First-principles data

HSE06 ΔSCF on r2SCAN+rVV10 geometries gives a C atom (in C4H10O3P; bonded to 2 H and 2 C; one of 2 alike) of reacted BuPO3H2 (split into C4H10O3P (on Zr) and H (on O)) on hydroxylated (-111) face of monoclinic-phase ZrO2 bearing 4.5 bridging OH groups per square nanometer (adsorbed at an areal density of 0.75/nm²) (remark: not checked against measurements; other products may be lower) a core-level C 1s binding-energy shift (relative to C bonded to 2 H and 2 C in gaseous BuPO3H2, a mean over 2 such atoms) of -0.81 eV.
PBEsol ΔSCF on r2SCAN+rVV10 geometries predicts that a C atom (bonded to 3 H and Al; one of 2 alike) of intact adsorbed AlHMe2 on α-cristobalite SiO2(101) with 2.4 OSiMe3 and 2.4 OH per nm² (coverage 0.61 per nm²) (remark: not checked against measurements; one of several forms of this termination) has a core-level C 1s binding-energy shift (relative to C bonded to 3 H and Al in gaseous AlHMe2) of -1.86 eV.
PBEsol ΔSCF on r2SCAN geometries predicts that C on Ge's site next to Ga on Ge's site in diamond-cubic Ge [Fd-3m] (at the measured lattice, charge -1, atom: C with 3 Ge at 2.07 to 2.08 Å and 1 Ga at 2.09 Å, part of the defect) (remark: such values missed their lab check; one k-point can split like atoms by about 0.3 eV; less sure, as charge may have moved towards the hole) has a ΔEB(C 1s) relative to C_Ge (q = 0) of -0.50 eV.
RPBE ΔSCF on r2SCAN+rVV10 geometries gives a C atom (bonded to 3 H and C; one of 2 alike) of intact adsorbed iPrOH on bare Ir(111) (coverage 0.98 per nm²) (remark: not checked against measurements) a core-level C 1s binding-energy shift (relative to C bonded to 3 H and C in gaseous iPrOH, a mean over 2 such atoms, after adding the adsorbate-free surface's work function) of -0.84 eV.
HSE06 ΔSCF on r2SCAN+rVV10 geometries gives a C atom (bonded to 3 H and N; 1.5 Å above the adsorbate-free surface's top heavy atom; one of 2 alike) of intact adsorbed Hf(NEtMe)4 on pristine bixbyite-type In2O3(111) (adsorbed at an areal density of 0.56/nm²) (remark: not checked against measurements) a core-level shift of C 1s, referenced to C bonded to 3 H and N in isolated Hf(NEtMe)4, mean of 4 such atoms of 0.19 eV.
r2SCAN ΔSCF on r2SCAN+rVV10 geometries gives a C atom (bonded to H, 2 C and Co; one of 5 alike) of intact adsorbed CoCp2 on NiSi(010) (clean surface, Pnma indexing, b = shortest axis) (adsorbed at an areal density of 0.89/nm²) (remark: not checked against measurements; the thin slab distorts; the surface is metastable, as it has a lower form; partly dissociated, with a bond stretched by over 18%; a bond of the surface opens) a C 1s BE shift from C with 4 bonded H neighbors in CH4 vapor (WF of the adsorbate-free surface added) of -1.47 eV, a carbon 1s chemical shift (initial-state part, relative to carbon bonded to 4 H in CH4 vapour, after adding the work function of the surface without adsorbates) of 2.38 eV and a final-state (FS) term of the C 1s CLS (ref. C bound to 4 H in CH4 gas, adsorbate-free surface WF added) of -3.85 eV.
r2SCAN ΔSCF on r2SCAN+rVV10 geometries gives a C atom (in C12H30N4W; bonded to 3 H and N; C-N 1.48 Å) of reacted W(NtBu)2(NMe2)2 (turned into C12H31N4OW (with OH from the slab, on Hf and O)) on hydroxylated monoclinic HfO2(-111), with 2.3 terminal OH and 2.3 bridging OH per nm² (coverage 0.57 per nm²) (remark: not checked against measurements; other products may be lower) a core-level carbon 1s binding-energy shift relative to C bonded to 3 H and N in gaseous W(NtBu)2(NMe2)2 of -1.26 eV, an initial-state part of the C 1s shift (relative to C bonded to 3 H and N in gaseous W(NtBu)2(NMe2)2) of -0.07 eV and a final-state (screening) part of the C 1s shift (relative to C bonded to 3 H and N in gaseous W(NtBu)2(NMe2)2) of -1.19 eV.
PBEsol ΔSCF on r2SCAN geometries predicts that gallium on the silicon site complexed with fluorine on the carbon site in 4H-silicon carbide [P6_3mc] (4H polytype, charge 0, on the Si site with 4 C at 1.89 to 1.90 Å and the C site with 4 Si at 1.89 Å, atom: C with 3 Si at 1.85 to 1.87 Å and 1 Ga at 1.95 Å, 2.0 Å from the defect) (remark: such values missed their lab check) has a C 1s core-level shift relative to the same site in the perfect crystal of -0.17 eV and a C 1s core-level binding energy shift relative to the average over C sites in the perfect crystal of -0.19 eV.
r2SCAN ΔSCF on r2SCAN+rVV10 geometries gives a C atom (in a molecule with no bond to the surface; bonded to N and 2 C; C-N 1.38 Å, C-C 1.40 to 1.41 Å) of intact adsorbed benzotriazole on Ru(0001) surface with a monolayer of hydrogen adsorbed at fcc hollow sites (adsorbed at an areal density of 0.99/nm²) (remark: not checked against measurements; a charge-transfer final state, so the main line may lie higher) a core-level C 1s binding-energy shift (relative to C bonded to N and 2 C in gaseous benzotriazole, 1.38, 1.40 and 1.41 Å from its heavy neighbours, after adding the adsorbate-free surface's work function) of -1.12 eV and a final-state (screening) part of the C 1s shift (relative to C bonded to N and 2 C in gaseous benzotriazole, 1.38, 1.40 and 1.41 Å from its heavy neighbours, after adding the adsorbate-free surface's work function) of -1.54 eV.
PBEsol ΔSCF on r2SCAN+rVV10 geometries predicts that a C atom (in C10H14IrO4; bonded to 3 H and C; C-C 1.52 Å; one of 2 alike) of the adsorbed product of the step O-H* + Ir(acac)3 → O-Ir(acac)2* + Hacac on hydroxylated α-Al2O3(0001), with 15.3 bridging OH per nm² (coverage 0.73 per nm²) (remark: not checked against measurements; the product may have lower forms) has a core-level C 1s binding-energy shift (relative to C bonded to 3 H and C in gaseous Ir(acac)3) of -1.39 eV.
PBEsol ΔSCF on r2SCAN+rVV10 geometries gives a C atom (in C13H17HfO; bonded to H, 2 C and Hf; one of 8 alike) of reacted Hf(MeCp)2Me(OMe) (split into C13H17HfO (on Mo and O) and CH3 (on Mo)) on Mo(110), with half a layer of O in threefold hollows (2×1) (coverage 0.55 per nm²) (remark: not checked against measurements; other products may be lower) a core-level C 1s binding-energy shift (relative to C bonded to H, 2 C and Hf in gaseous Hf(MeCp)2Me(OMe), a mean over 8 such atoms, after adding the adsorbate-free surface's work function) of -0.17 eV.
r2SCAN ΔSCF on r2SCAN+rVV10 geometries gives a C atom (in C6H14N; bonded to H, N and 2 C; one of 2 alike) of the adsorbed product of the step SiH3(NiPr2) → SiH3* + NiPr2* on bare rutile TiO2(110) (coverage 0.87 per nm²) (remark: not checked against measurements; the product may have lower forms) a core-level C 1s binding-energy shift (relative to C bonded to H, N and 2 C in gaseous SiH3(NiPr2)) of -0.15 eV, an initial-state part of the C 1s shift (relative to C bonded to H, N and 2 C in gaseous SiH3(NiPr2)) of 1.21 eV and a final-state (screening) part of the C 1s shift (relative to C bonded to H, N and 2 C in gaseous SiH3(NiPr2)) of -1.36 eV.
RPBE ΔSCF on r2SCAN+rVV10 geometries gives a C atom (in C8H10O2Ru; bonded to 2 H, C and Ru; one of 2 alike) of the adsorbed product of the step Ru(dmbd)(CO)3 → Ru(dmbd)(CO)2* + CO* (dmbd = 2,3-dimethylbutadiene) on clean (110) surface of tungsten (adsorbed at an areal density of 0.88/nm²) (remark: not checked against measurements; the product may have lower forms; a charge-transfer final state, so the main line may lie higher) a core-level C 1s binding-energy shift (relative to C bonded to 2 H, C and Ru in gaseous Ru(dmbd)(CO)3, after adding the adsorbate-free surface's work function) of -1.32 eV.
HSE06 ΔSCF on r2SCAN+rVV10 geometries predicts that a C atom (in C8H13Pt; bonded to 3 C) of reacted Pt(MeCp)Me3 (split into C8H13Pt (on Ge and Si) and CH3 (on Si)) on bare Si0.5Ge0.5(100), with buckled dimers (p(2×2)) (coverage 0.82 per nm²) (remark: not checked against measurements; one random arrangement of the alloy; other products may be lower; less sure, as electrons probably drifted into a level that the hole pulls down) has a core-level C 1s binding-energy shift (relative to C bonded to 3 C and Pt in gaseous Pt(MeCp)Me3) of -0.84 eV.
r2SCAN ΔSCF on r2SCAN+rVV10 geometries predicts that a C atom (bonded to 3 H and Si; one of 3 alike) of intact adsorbed SiMe3(NMe2) on clean RuAl(110) surface (adsorbed at an areal density of 1.00/nm²) (remark: not checked against measurements; the hole is probably overscreened in this small cell; a charge-transfer final state, so the main line may lie higher) has a core-level C 1s binding-energy shift (relative to C bonded to 3 H and Si in gaseous SiMe3(NMe2), after adding the adsorbate-free surface's work function) of 0.24 eV.
HSE06 ΔSCF on r2SCAN+rVV10 geometries predicts that a C atom (in CH3O; bonded to 3 H and O) of the adsorbed product of the step OH* + MeOH → OMe* + H2O on hydroxylated β-Ga2O3(010), with 5.8 terminal OH and 5.8 bridging OH per nm² (coverage 0.73 per nm²) (remark: not checked against measurements; the product may have lower forms) has a C 1s binding energy shift relative to C bonded to 3 H and O in gas-phase methanol of -1.56 eV.